Relaxed structures from a DFT study of randomly placed Nb atoms on Ni sites in NiSi (Pnma); 3.1 per 100 lattice sites, or 6% of the Ni sites

They can include metastable forms, forms that only their symmetry keeps from distorting, and reference structures, such as a clean host or a free molecule. Many lattices were held, and may come from another functional. Learned potentials proposed many of the starting structures, and made any amorphous part.

A periodic cell (6 Nb, 90 Ni and 96 Si atoms), relaxed in PBEsol with the lattice free:
192
Lattice="-0.003 6.5588 -11.3874 -10.4757 -6.5347 -5.6822 -10.467 6.5292 5.6734" pbc="T T T"
Ni -10.532 -0.819 -15.357
Si -12.126 0.855 -14.689
Si -8.879 2.494 -13.973
Si -14.073 2.463 -13.803
Nb -5.083 4.113 -13.399
Ni -10.498 4.102 -13.228
Ni -15.651 4.159 -13.213
Ni -10.499 0.825 -13.139
Ni -7.828 3.998 -12.588
Ni -13.089 4.113 -12.488
Ni -13.062 0.868 -12.445
Nb -7.782 0.933 -12.405
Si -16.699 5.716 -11.905
Si -11.469 5.74 -11.881
Si -11.482 -0.803 -11.784
Si -11.464 2.493 -11.845
Si -6.224 5.662 -11.767
Si -5.95 2.593 -11.668
Si -9.654 4.172 -11.091
Si -9.778 0.732 -10.854
Si -14.737 0.836 -10.898
Si -14.759 4.129 -10.938
Si -4.208 4.173 -10.927
Si -9.623 -2.416 -10.745
Ni -7.933 5.578 -10.355
Ni -18.377 5.669 -10.425
Ni -13.174 -0.819 -10.26
Ni -13.139 2.511 -10.3
Nb -7.982 2.484 -10.252
Ni -13.156 5.753 -10.337
Ni -2.62 5.771 -10.309
Ni -7.908 -0.598 -10.195
Ni -10.574 5.722 -9.667
Ni -15.757 5.784 -9.676
Ni -15.731 2.465 -9.616
Ni -10.578 2.533 -9.589
Ni -5.229 5.783 -9.57
Ni -10.544 -4.111 -9.549
Ni -10.68 -0.845 -9.503
Ni -5.194 2.511 -9.51
Si -6.914 7.341 -9.062
Si -17.397 7.385 -9.145
Si -12.209 -2.498 -8.95
Si -12.201 0.873 -8.979
Si -17.339 4.141 -8.987
Si -12.205 4.14 -8.974
Si -12.115 7.346 -9.014
Si -1.667 4.156 -8.945
Si -6.832 0.816 -8.814
Si -6.802 4.208 -8.838
Si -19.319 5.694 -8.215
Si -8.889 5.756 -8.2
Si -13.875 8.867 -8.194
Si -8.827 8.953 -8.208
Si -8.87 -0.817 -8.12
Si -14.056 2.458 -8.07
Si -14.104 5.754 -8.106
Si -3.509 5.772 -8.085
Si -14.017 -0.833 -8.048
Si -3.477 2.454 -8.044
Si -8.821 2.495 -7.802
Ni -10.457 -2.474 -7.478
Ni -15.675 0.756 -7.503
Ni -10.511 0.812 -7.461
Ni -5.067 0.775 -7.487
Ni -10.502 4.136 -7.482
Ni -5.033 4.114 -7.466
Ni -15.594 7.539 -7.485
Ni -10.452 10.611 -7.52
Ni -15.601 4.065 -7.414
Ni -10.479 7.373 -7.427
Ni -5.135 7.354 -7.424
Ni -12.965 10.656 -6.862
Ni -13.099 -2.516 -6.754
Ni -7.82 -2.39 -6.803
Ni -13.071 0.825 -6.761
Ni -13.094 4.138 -6.766
Ni -7.83 4.35 -6.765
Ni -13.009 7.305 -6.755
Ni -7.819 10.5 -6.84
Ni -7.868 0.664 -6.74
Ni -2.53 4.104 -6.739
Nb -18.177 4.165 -6.564
Nb -7.722 7.319 -6.63
Si -6.076 2.448 -6.298
Si -11.419 -4.081 -6.161
Si -11.491 -0.855 -6.179
Si -11.464 2.485 -6.182
Si -11.418 12.276 -6.203
Si -6.173 -0.78 -6.133
Si -16.545 2.307 -6.087
Si -11.446 5.735 -6.106
Si -16.394 5.868 -6.094
Si -11.452 9.022 -6.143
Si -6.05 9.128 -6.129
Si -6.031 5.572 -6.03
Si -9.546 -5.747 -5.257
Si -9.522 -2.402 -5.299
Si -9.713 0.702 -5.281
Si -4.244 0.817 -5.315
Si -9.66 4.261 -5.289
Si -9.532 10.594 -5.312
Si -14.789 -2.476 -5.22
Si -14.74 0.813 -5.237
Si -14.754 4.069 -5.207
Si -4.243 4.062 -5.211
Si -14.649 7.382 -5.154
Si -9.608 7.377 -5.105
Ni -7.964 -4.081 -4.779
Nb -7.987 2.477 -4.789
Ni -13.139 -4.106 -4.624
Ni -13.165 -0.845 -4.633
Ni -7.953 -0.67 -4.634
Ni -2.675 2.418 -4.607
Ni -13.111 2.46 -4.607
Ni -13.115 5.683 -4.573
Ni -13.12 9.058 -4.591
Ni -7.867 9.103 -4.625
Ni -18.355 2.348 -4.543
Ni -7.877 5.546 -4.51
Ni -10.571 -4.037 -4.004
Ni -5.266 -0.684 -3.995
Ni -5.243 2.39 -3.972
Ni -10.574 2.46 -3.96
Ni -10.587 -0.895 -3.922
Ni -15.751 -0.808 -3.937
Ni -15.736 2.429 -3.9
Ni -15.667 5.717 -3.889
Ni -5.229 5.715 -3.877
Ni -10.564 9.054 -3.914
Ni -10.565 5.757 -3.831
Si -7.043 -2.418 -3.505
Si -17.403 4.138 -3.396
Si -6.93 7.349 -3.396
Si -12.215 -2.478 -3.307
Si -17.392 0.774 -3.255
Si -12.137 0.806 -3.32
Si -1.643 0.82 -3.288
Si -12.13 4.06 -3.251
Si -12.14 7.383 -3.3
Si -6.921 0.817 -3.201
Si -6.857 4.039 -3.175
Si -3.422 -0.66 -2.461
Si -8.811 9.079 -2.49
Si -14.027 -0.802 -2.431
Si -8.821 -0.847 -2.421
Si -8.811 2.432 -2.353
Si -3.643 2.416 -2.388
Si -19.251 2.453 -2.395
Si -14.05 2.46 -2.386
Si -13.979 5.664 -2.382
Si -8.778 5.733 -2.355
Ni -15.669 0.782 -1.809
Ni -10.436 0.787 -1.786
Ni -15.704 4.095 -1.787
Ni -10.409 4.08 -1.76
Ni -10.417 7.395 -1.785
Ni -5.206 0.671 -1.731
Ni -5.183 4.123 -1.719
Ni -10.472 10.631 -1.718
Ni -18.305 0.798 -1.094
Ni -13.042 0.822 -1.113
Ni -2.547 0.888 -1.057
Ni -12.983 7.326 -1.092
Ni -7.826 7.486 -1.129
Ni -7.828 0.763 -1.028
Ni -13.053 4.059 -1.042
Ni -7.799 4.077 -1.018
Si -16.663 2.439 -0.521
Si -11.39 2.431 -0.49
Si -6.176 2.401 -0.493
Si -11.376 5.719 -0.481
Si -6.229 5.756 -0.457
Si -11.419 8.976 -0.426
Si -14.753 0.799 0.361
Si -9.51 0.767 0.446
Si -4.272 0.806 0.444
Si -9.508 4.093 0.448
Si -9.521 7.385 0.412
Si -14.77 4.089 0.489
Ni -13.088 2.416 1.017
Ni -7.887 2.444 1.01
Ni -13.074 5.726 1.026
Ni -7.894 5.75 1.064
Ni -15.754 2.354 1.631
Ni -10.502 2.426 1.701
Ni -5.292 2.421 1.74
Ni -10.475 5.739 1.739
Si -12.108 4.072 2.312
Si -6.905 4.072 2.346
Si -8.795 5.66 3.3
Ni -10.402 7.346 3.897

A periodic cell (6 Nb, 90 Ni and 96 Si atoms), relaxed in PBEsol with the lattice free:
192
Lattice="0.0302 0.0308 -11.1801 -10.3987 -10.1058 0.0547 -10.3398 10.0435 0.0014" pbc="T T T"
Si -9.433 -5.906 -10.688
Si -9.375 -2.539 -10.713
Si -4.255 -2.526 -10.694
Si -9.393 0.841 -10.697
Si -4.223 0.84 -10.696
Si -4.348 3.994 -10.727
Si -14.526 4.209 -10.675
Si -19.803 0.8 -10.57
Si -14.618 1.097 -10.598
Si -9.371 4.191 -10.632
Si -9.408 7.551 -10.642
Nb -13.184 -4.179 -10.356
Nb -13.154 -0.906 -10.364
Si -15.038 -2.593 -10.23
Ni -7.825 -7.455 -10.089
Ni -7.824 -4.212 -10.094
Ni -2.653 -0.856 -10.125
Ni -7.805 -0.84 -10.124
Ni -12.881 2.504 -10.057
Ni -7.81 2.477 -10.101
Ni -2.641 2.607 -10.086
Ni -12.975 5.872 -10.082
Ni -18.182 -0.946 -9.955
Ni -7.821 5.85 -10.033
Ni -10.372 -0.859 -9.484
Ni -10.392 -4.197 -9.416
Ni -5.221 -4.191 -9.416
Ni -5.224 -0.843 -9.437
Ni -5.258 2.425 -9.381
Ni -10.36 2.496 -9.389
Ni -10.365 5.86 -9.36
Ni -10.423 9.217 -9.424
Ni -10.471 -7.556 -9.327
Ni -15.694 -0.687 -9.337
Ni -15.568 2.658 -9.308
Ni -15.737 -4.432 -9.249
Si -1.734 0.859 -8.902
Si -12.045 -5.839 -8.758
Si -6.877 -5.82 -8.776
Si -12.02 -2.535 -8.791
Si -6.838 -2.522 -8.849
Si -11.988 0.78 -8.808
Si -6.856 0.799 -8.825
Si -17.248 0.903 -8.843
Si -6.886 4.107 -8.772
Si -11.956 4.189 -8.82
Si -11.992 7.54 -8.837
Si -17.239 -2.574 -8.712
Si -8.735 -7.526 -7.902
Si -8.736 -4.197 -7.87
Si -8.71 -0.856 -7.921
Si -3.541 -0.868 -7.921
Si -13.873 -0.826 -7.853
Si -13.826 2.544 -7.852
Si -8.701 2.491 -7.859
Si -3.547 2.523 -7.875
Si -13.851 5.866 -7.908
Si -13.906 -4.251 -7.837
Si -19.088 -0.883 -7.83
Si -8.674 5.884 -7.816
Ni -10.415 -9.282 -7.413
Ni -10.353 -5.881 -7.276
Ni -15.488 -2.553 -7.285
Ni -10.325 -2.495 -7.31
Ni -5.139 -2.524 -7.33
Ni -10.296 0.806 -7.298
Ni -5.157 0.799 -7.319
Ni -15.475 0.874 -7.324
Ni -15.466 4.241 -7.315
Ni -10.272 4.208 -7.288
Ni -5.148 4.162 -7.262
Ni -10.301 7.545 -7.325
Ni -2.62 0.801 -6.673
Ni -18.105 0.857 -6.677
Ni -12.95 -5.91 -6.552
Ni -7.77 -5.877 -6.594
Ni -12.896 -2.531 -6.57
Ni -7.731 -2.514 -6.637
Ni -7.726 0.808 -6.62
Ni -12.852 0.867 -6.6
Ni -12.822 4.236 -6.634
Ni -7.717 4.167 -6.591
Ni -12.898 7.514 -6.634
Ni -18.101 -2.52 -6.519
Si -11.411 -7.617 -6.133
Si -6.127 -4.18 -6.056
Si -6.124 -0.867 -6.051
Si -1 -0.84 -6.129
Si -16.43 2.523 -6.069
Si -11.23 2.522 -6.061
Si -6.125 2.484 -6.056
Si -11.301 -4.19 -6.044
Si -16.413 -0.817 -6.045
Si -11.299 -0.838 -6.026
Si -11.228 5.894 -6.021
Si -6.11 5.895 -6.045
Si -9.641 -9.207 -5.325
Si -14.521 4.269 -5.187
Si -9.487 -5.899 -5.062
Si -14.577 -2.518 -5.113
Si -9.414 -2.504 -5.129
Si -4.257 -2.534 -5.113
Si -9.398 0.832 -5.079
Si -4.297 0.79 -5.124
Si -14.547 0.854 -5.108
Si -9.405 4.208 -5.084
Si -9.412 7.557 -5.071
Si -14.674 -5.893 -5.031
Ni -7.899 -7.603 -4.663
Ni -13.031 -4.231 -4.569
Ni -2.73 2.439 -4.64
Ni -12.898 2.574 -4.558
Ni -7.794 -4.208 -4.544
Ni -7.807 -0.861 -4.523
Ni -2.66 -0.86 -4.529
Ni -7.799 2.53 -4.513
Ni -12.95 5.883 -4.534
Ni -7.809 5.852 -4.504
Ni -12.917 -0.809 -4.439
Nb -18.206 -0.552 -4.248
Ni -10.549 -7.698 -3.976
Ni -10.363 -4.148 -3.908
Ni -5.275 2.496 -3.858
Ni -15.363 2.674 -3.893
Ni -10.514 9.264 -3.925
Ni -5.221 -4.216 -3.848
Ni -15.578 -4.137 -3.772
Ni -5.226 -0.871 -3.83
Ni -10.378 -0.849 -3.829
Ni -10.35 2.54 -3.83
Ni -10.381 5.87 -3.812
Nb -15.638 -0.887 -3.485
Si -12.181 -5.978 -3.406
Si -6.84 -5.931 -3.309
Si -11.965 -2.576 -3.332
Si -6.811 -2.532 -3.269
Si -6.84 0.82 -3.271
Si -1.73 0.847 -3.256
Si -11.949 0.903 -3.254
Si -6.802 4.218 -3.251
Si -12.017 7.54 -3.252
Si -16.883 1.291 -3.186
Si -11.953 4.225 -3.248
Si -17.28 -2.739 -2.993
Si -8.668 -7.916 -2.529
Si -3.586 2.433 -2.398
Si -13.738 2.61 -2.354
Si -13.756 -4.288 -2.318
Si -8.539 -4.152 -2.337
Si -8.688 -0.858 -2.311
Si -3.552 -0.857 -2.286
Si -8.674 2.52 -2.312
Si -13.858 5.829 -2.324
Si -8.689 5.89 -2.235
Si -19.45 -1.098 -2.093
Si -13.599 -0.81 -2.094
Nb -10.182 -6.042 -1.994
Ni -10.187 -2.633 -1.807
Ni -5.133 -2.568 -1.728
Ni -5.169 0.796 -1.735
Ni -10.234 0.868 -1.747
Ni -15.468 4.202 -1.733
Ni -10.276 4.233 -1.692
Ni -5.119 4.225 -1.732
Ni -10.449 7.362 -1.651
Ni -10.417 -9.191 -1.646
Ni -15.237 1.017 -1.6
Ni -15.335 -2.871 -1.457
Ni -12.666 -2.62 -1.195
Ni -12.949 -6.093 -1.139
Ni -7.669 -5.986 -1.101
Ni -7.673 -2.504 -1.024
Nb -17.899 0.533 -0.989
Ni -7.718 0.816 -1.046
Ni -2.575 0.845 -1.033
Ni -12.779 1.028 -1.049
Ni -7.732 4.144 -1.017
Ni -12.861 4.198 -1.004
Ni -12.931 7.5 -1.032
Ni -18.067 -2.533 -0.838
Si -11.14 -0.891 -0.602
Si -11.153 -4.282 -0.503
Si -16.067 -0.994 -0.496
Si -6.115 -0.869 -0.458
Si -0.97 -0.857 -0.47
Si -6.144 2.473 -0.475
Si -6.164 -4.238 -0.449
Si -16.403 2.593 -0.355
Si -11.204 2.551 -0.423
Si -11.348 -7.579 -0.317
Si -11.307 5.792 -0.339
Si -6.168 5.758 -0.347

A periodic cell (6 Nb, 90 Ni and 96 Si atoms), relaxed in PBEsol with the lattice free:
192
Lattice="5.2692 0.0039 -11.326 10.4094 6.5994 5.6018 5.2188 -13.2051 -0.0181" pbc="T T T"
Si 6.186 -2.505 -10.865
Ni 7.819 -4.151 -10.299
Ni 7.798 -7.402 -10.237
Ni 7.792 -0.902 -10.211
Ni 10.428 -10.815 -9.565
Ni 10.416 -4.136 -9.595
Ni 5.274 -0.805 -9.571
Ni 10.508 -7.28 -9.53
Si 8.749 -9.088 -9.002
Si 8.851 0.794 -9.013
Si 8.805 -5.773 -8.944
Si 8.765 -2.557 -8.937
Si 12.285 -10.84 -8.29
Si 12.135 -4.077 -8.176
Si 6.885 -4.171 -8.119
Si 12.167 -0.843 -8.051
Si 6.918 -7.395 -8.023
Si 12.345 -7.266 -7.992
Si 6.908 -0.814 -7.956
Ni 15.795 -9.185 -7.531
Ni 15.796 -5.64 -7.522
Ni 10.545 -2.523 -7.495
Ni 10.588 0.838 -7.496
Ni 10.529 -12.217 -7.357
Nb 10.669 -9.059 -7.444
Ni 10.51 -5.812 -7.41
Ni 5.294 -2.512 -7.407
Ni 13.284 -9.254 -6.974
Ni 13.147 -5.5 -6.819
Ni 7.863 -2.623 -6.82
Ni 13.135 -2.532 -6.779
Ni 7.934 0.926 -6.819
Ni 13.146 3.999 -6.809
Ni 7.83 -9.048 -6.707
Ni 7.885 -5.702 -6.739
Ni 13.147 0.828 -6.732
Si 14.912 -7.417 -6.388
Si 9.645 -0.831 -6.293
Si 14.718 -0.858 -6.151
Si 4.326 -0.805 -6.154
Si 14.763 2.454 -6.169
Si 9.521 -4.1 -6.137
Si 14.783 -4.044 -6.131
Si 9.559 2.411 -6.109
Si 9.402 -10.699 -6.006
Si 9.455 -7.355 -6.046
Si 6.203 -5.709 -5.273
Si 16.5 -5.603 -5.31
Si 11.428 -2.495 -5.289
Si 16.599 0.795 -5.25
Si 11.306 3.952 -5.275
Si 11.298 -5.568 -5.217
Si 6.01 -2.688 -5.212
Si 16.676 -2.477 -5.249
Si 11.457 0.843 -5.231
Si 6.167 -9.03 -5.114
Si 6.029 1.051 -5.135
Nb 12.857 -7.491 -5.023
Si 11.191 -9.289 -4.944
Nb 18.171 -7.406 -4.864
Nb 7.644 -0.826 -4.898
Ni 13.016 -0.865 -4.655
Ni 7.787 -7.328 -4.563
Ni 18.223 -4.236 -4.609
Ni 13.042 -4.146 -4.603
Ni 7.805 -3.996 -4.596
Ni 2.596 -0.895 -4.598
Ni 13.057 2.565 -4.626
Ni 7.734 -10.756 -4.537
Ni 7.822 2.44 -4.542
Ni 15.585 -7.438 -4.072
Ni 5.223 -7.25 -3.951
Ni 10.44 -0.845 -4.011
Ni 15.606 2.443 -3.972
Ni 10.275 -7.311 -3.867
Ni 5.118 -4.265 -3.856
Ni 10.407 -3.989 -3.871
Ni 15.61 -4.041 -3.901
Ni 5.099 -0.873 -3.945
Ni 15.625 -0.857 -3.948
Ni 10.387 2.391 -3.876
Ni 10.237 -10.794 -3.621
Si 14.011 -5.827 -3.356
Si 13.981 0.83 -3.39
Si 13.983 -9.053 -3.327
Si 8.729 -9.021 -3.297
Si 8.794 -5.62 -3.283
Si 3.555 -2.538 -3.29
Si 14.001 -2.479 -3.298
Si 3.515 0.699 -3.258
Si 8.766 0.763 -3.258
Si 14.036 4.15 -3.274
Si 19.23 -5.793 -3.227
Si 8.775 -2.405 -3.249
Si 12.1 -7.376 -2.528
Si 17.326 -7.418 -2.455
Si 6.867 -0.906 -2.454
Si 12.162 -0.861 -2.48
Si 7.052 -10.879 -2.36
Si 7.037 -7.201 -2.37
Si 6.836 -4.104 -2.384
Si 12.138 -4.115 -2.377
Si 17.312 -4.149 -2.381
Si 1.647 -0.871 -2.363
Si 12.12 2.483 -2.417
Si 6.891 2.455 -2.257
Nb 5.408 -9.048 -1.898
Ni 10.546 0.715 -1.855
Ni 15.673 0.812 -1.865
Ni 10.443 -8.994 -1.752
Ni 15.681 -5.815 -1.823
Ni 10.511 -5.723 -1.761
Ni 5.23 -2.494 -1.761
Ni 10.509 -2.411 -1.799
Ni 15.721 -2.445 -1.768
Ni 10.516 4.175 -1.848
Ni 5.244 -5.879 -1.741
Ni 5.238 0.665 -1.742
Ni 13.045 -8.924 -1.172
Ni 13.089 0.792 -1.159
Ni 7.945 -9.037 -1.076
Ni 13.089 -5.823 -1.11
Ni 18.284 -5.81 -1.059
Ni 2.632 -2.543 -1.072
Ni 7.852 -2.479 -1.059
Ni 13.125 -2.451 -1.106
Ni 7.836 0.651 -1.128
Ni 13.094 4.13 -1.089
Ni 7.929 -5.615 -1.039
Ni 2.692 0.686 -1.034
Si 9.628 2.445 -0.697
Si 9.55 -10.775 -0.592
Si 14.711 -7.453 -0.496
Si 9.478 -7.333 -0.461
Si 4.267 -4.182 -0.49
Si 14.724 -4.151 -0.541
Si 9.553 -4.043 -0.491
Si 9.492 -0.831 -0.474
Si 14.729 -0.791 -0.502
Si 14.644 2.427 -0.542
Si 4.227 -0.94 -0.405
Si 4.261 -7.423 -0.335
Si 6.188 -12.386 0.419
Si 11.248 -8.896 0.434
Si 11.413 -5.781 0.433
Si 16.58 -5.834 0.393
Si 6.184 -5.733 0.421
Si 6.155 -2.497 0.444
Si 11.404 -2.44 0.386
Si 6.022 0.597 0.427
Si 11.375 0.791 0.351
Si 11.361 4.136 0.392
Si 6.195 -9.049 0.595
Nb 7.683 2.452 0.768
Ni 7.862 -10.77 0.906
Ni 12.991 -4.122 0.934
Ni 7.812 -4.062 1.006
Ni 12.978 -0.783 0.964
Ni 12.951 2.442 1.005
Ni 13.019 -7.518 1.073
Ni 7.822 -7.34 1.091
Ni 7.798 -0.774 1.061
Ni 15.613 -4.204 1.63
Ni 10.418 2.431 1.635
Ni 15.596 -7.432 1.719
Ni 10.411 -4.067 1.691
Ni 10.404 -0.824 1.713
Ni 5.153 2.426 1.651
Ni 10.385 -7.318 1.814
Ni 5.116 -0.954 1.807
Si 8.832 -9.107 2.214
Si 13.934 -2.452 2.167
Si 13.963 -5.764 2.281
Si 8.786 -5.651 2.347
Si 8.787 -2.43 2.33
Si 8.793 0.823 2.378
Si 13.914 0.788 2.36
Si 8.797 4.061 2.378
Si 12.141 -4.059 3.138
Si 12.105 -0.827 3.215
Si 6.918 2.416 3.191
Si 12.064 2.427 3.204
Si 12.127 -7.436 3.331
Ni 15.697 -5.639 3.795
Ni 10.499 -2.446 3.849
Ni 10.509 4.062 3.829
Ni 10.462 0.761 3.875
Ni 13.082 -5.641 4.454
Ni 13.061 -2.472 4.505
Ni 13.027 0.817 4.552
Si 9.615 5.815 4.982
Si 14.683 -4.117 5.236
